Within PET-OMat-S (machine-learned potential), HgSn4Se5 [I4/m, #87] is found to have a bulk modulus of 45 GPa.
Co2Pt3Ni2 [R3m] was studied in EAM (force field), where its bulk modulus equals 201 GPa.